Q: What does rev-vdW-DF2 give for N-terminated ε-TaN(10-11) with one Ta atom 3.7 Å below the surface replaced by Ge (remark: metastable, as a structure with a displaced host atom lies lower)?
A: The Ge height above the topmost atoms of the clean surface is -3.65 Å, the Ge displacement from the ideal lattice site is 0.12 Å, the distance from the germanium atom to its nearest nitrogen neighbor is 2.17 Å, the net Bader charge of Ge is 0.88 e and the maximum host-atom displacement is 0.49 Å.

Q: What does rev-vdW-DF2 give for Ge in place of one Rh atom 2.2 Å below the Rh(111) surface?
A: The Ge height above the topmost atoms of the clean surface is -2.14 Å, the Ge displacement from the ideal lattice site is 0.01 Å, the distance from the germanium atom to its nearest rhodium neighbor is 2.63 Å, the net Bader charge of Ge is 0.58 e and the maximum host-atom displacement is 0.02 Å.